DFT results

With ωB97X-D3(BJ), we obtain for gaseous Ir(hfac)(C2H4) (name: (ethylene)(hexafluoroacetylacetonato)iridium) a shortest center-to-ligand Ir-O distance of 1.940 Å, a longest Ir(center)–O(ligand) distance of 2.046 Å, an Ir–C distance (center to ligand) of 2.087 Å, a smallest C2H4-Ir-O angle of 92 degrees, a largest C2H4-Ir-O angle of 175 degrees and an O–Ir–O angle of 93 degrees.
With r2SCAN, we obtain for Co solute at the Σ9(114)[1-10] STGB in fcc Rh (Rh-site substitution at the site of greatest compression, GB area per solute 1.23 nm²) (remark: this method missed its lab check) a dopant or impurity segregation energy, bulk Rh substitutional site as zero (negative if trapped) of -0.15 eV.
With PBEsol, we obtain for Bi_5 on Ru(0001)-(2×2)-O (0.25 ML, hcp sites) (most stable configuration found, no reaction with the surface) (remark: the same calculation in r2SCAN+rVV10 missed its lab check; a larger cell may hold a lower, longer shape) a binding energy per atom relative to isolated adatoms (positive = bound) of -0.23 eV, a detachment energy of one atom to an isolated adatom of -0.34 eV, an average energy per atom needed to remove all atoms of the cluster from the surface to vacuum as free atoms of 3.83 eV and a splitting energy into 3-atom + 2-atom adsorbed clusters of -0.87 eV.
Calculations on the reaction Mo(NMe2)4 → C8H23MoN4* + H* (by C-H scission; Mo(NMe2)4 = tetrakis(dimethylamido)molybdenum) on clean (111) facet of Pt (surface cell area 1.07 nm²) with optB88-vdW//r2SCAN+rVV10 (remark: r2SCAN+rVV10 missed its lab check on barriers; its electronic state is in doubt) yield a TS energy relative to separated reactants of -2.83 eV.
Calculations on IrSi (Pnma, No. 62) (0.2 at.% Si-rich) with r2SCAN + dilute-defect thermodynamics (remark: this method missed its lab check on diffusion in compounds; the perfect crystal would probably distort at 0 K; the crystal distorts easily, so it may depend on the cell; may not be converged with the cell's size) yield a Q_eff for Si vacancy-mediated diffusion, ∥ b, 300 °C (E_f + E_m) of 4.76 eV, a total effective activation energy Q_b for diffusion parallel to the b axis by the Ir antisite/vacancy defect pair at 300 °C, sum of formation and migration terms of 9.00 eV, an effective activation energy for diffusion via Ir interstitials along the b axis at 300 °C (formation + migration) of 5.43 eV and an effective activation energy for diffusion via Si interstitials along the b axis at 300 °C (formation + migration) of 2.02 eV.
Calculations on SiO2 (P3_121, No. 152) (α-quartz type, equibiaxial tensile strain in the (10-10) plane, relaxed along the plane normal) with r2SCAN yield an average in-plane true stress at 0.8% biaxial strain of 0.83 GPa, an average in-plane true stress at 2% biaxial strain of 2.03 GPa, an average in-plane true stress at 4% biaxial strain of 4.23 GPa, an average in-plane true stress at 4.5% biaxial strain of 4.81 GPa, an average in-plane true stress at 5% biaxial strain of 5.42 GPa and an average in-plane true stress at 6% biaxial strain of 7.21 GPa.
With binary-encounter-Bethe (BEB) theory on Hartree-Fock orbitals with an ωB97M-V threshold, we obtain for gaseous Zn(dmae)2 (name: bis(2-dimethylaminoethoxo)zinc) (remark: not checked against measurements) a maximum total electron-impact ionization cross section of 29.7 Å² and an energy of the electron-impact ionisation cross-section maximum of 84 eV.
Calculations on antipolar orthorhombic (Pbca) Hf0.5Zr0.5O2 with V on 6.25% of the cation sites and N on 3.12% of the anion sites (stress-free, one quasi-random Hf15Zr15V2O62N2 cell) with r2SCAN+rVV10 yield an effective number of nearest neighbors of O of 3.4, a mean interatomic distance from O to its bonded neighbors of 2.132 Å, an effective number of nearest neighbors of N of 1.0 and a mean interatomic distance from N to its bonded neighbors of 1.624 Å.